DFT results

Calculations on an O atom (bonded to 1 In and 2 Ga at 1.83 to 2.17 Å) in low-density amorphous structure of InGaZnO4 at 5.24 grams per cubic centimetre (defect-free, quenched sample 3) with DFT (r2SCAN) (remark: such values missed their lab check; a learned potential made the glass; the sign means little, as η is near 1) yield a ¹⁷O QCC (C_Q) of 4.98 MHz and an EFG tensor asymmetry of 0.90.